{"formula": "CuAlSeS", "sg": "Pm", "xc": "PBEsol", "Hill shear modulus [GPa]": 7.04, "isotropic Young's modulus in the Voigt–Reuss–Hill (VRH) scheme [GPa]": 18.00, "maximum zone-centre phonon frequency ω_max of the modelled cell [1/cm]": 478.4, "alloy formation enthalpy from the P42/m parent compounds CuAlSe2 and CuAlS2 [meV/atom]": 0.489, "Poisson's ratio (Voigt–Reuss–Hill average)": 0.279, "vL (polycrystal) [km s⁻¹]": 2.543}
{"formula": "Sr2MgSe3", "sg": "Immm", "xc": "PET-MAD-S 1.6 (machine-learned potential)", "Hill shear modulus [GPa]": 30.13, "isotropic Young's modulus in the Voigt–Reuss–Hill (VRH) scheme [GPa]": 75.21, "Poisson's ratio (Voigt–Reuss–Hill average)": 0.248, "vL (polycrystal) [km s⁻¹]": 4.516, "aggregate shear-wave velocity VS [km s⁻¹]": 2.613, "elastic Debye temperature θD [K]": 286.5}
{"formula": "cubic Ti2WRu", "sg": "#225", "xc": "PET-OMat-S (machine-learned potential)", "Hill shear modulus [GPa]": 52.15, "isotropic Young's modulus in the Voigt–Reuss–Hill (VRH) scheme [GPa]": 143.3, "C11 [GPa]": 283.5, "C12 [GPa]": 143.2, "C44 [GPa]": 42.71, "Poisson's ratio (Voigt–Reuss–Hill average)": 0.374}
{"formula": "CaN2Cl2", "sg": "C2/m", "xc": "MACE-MPA-0+D3(BJ) (machine-learned potential)", "Hill shear modulus [GPa]": 5.07, "isotropic Young's modulus in the Voigt–Reuss–Hill (VRH) scheme [GPa]": 13.08, "Poisson's ratio (Voigt–Reuss–Hill average)": 0.291}